{"formula": "Cu2GeTe3", "sg": "Imm2", "case": "(010) surface, 12.6 Å film", "xc": "DFT-r2SCAN", "work function [eV]": 4.67}
{"formula": "L12 PdCu3", "sg": "Pm-3m, No. 221", "case": "substitutional platinum impurity at the copper site, site fraction 1/24", "xc": "WC", "density of states within about 0.4 eV of the Fermi level [states/eV per atom]": 0.446}
{"formula": "double perovskite Ca2AlTaO6", "xc": "DFT-HSE06", "energy of formation [eV/atom]": -3.17}
{"formula": "ordered In0.625Al0.375As", "sg": "P222, No. 16", "case": "neutral aluminum-on-indium antisite defect (site 3 of 4), vs. pure elements, 32 atoms/cell", "xc": "DFT-PBEsol", "defect formation energy [eV]": -0.50}
{"formula": "Sr4Cu3Ga", "sg": "Pmm2, No. 25", "case": "substitutional tin impurity at the copper site (site 2 of 3), site fraction 1/12", "xc": "r2SCAN+SOC", "density of states within about 0.4 eV of the Fermi level [states/eV per atom]": 0.624}
{"formula": "Ge2Si9C", "sg": "Cm, No. 8", "case": "neutral silicon vacancy (site 2 of 5), vs. pure elements, 48 atoms/cell", "xc": "r2SCAN+rVV10", "remark": "doubtful", "defect formation energy [eV]": 2.52}
{"formula": "Cd4Hg2S5Se", "sg": "P3m1, No. 156", "case": "neutral cadmium vacancy (site 4 of 4), simulation box of 36 atoms", "xc": "DFT-r2SCAN", "mean outward shift of the defect site's first shell of neighbours [Å]": -0.087, "largest shift of a host atom [Å]": 0.207}
{"formula": "Fr2AgSbCl6", "sg": "Fm-3m, No. 225", "case": "neutral chlorine vacancy, vs. pure elements, 30 atoms/cell", "xc": "DFT-r2SCAN", "defect formation energy [eV]": 2.88}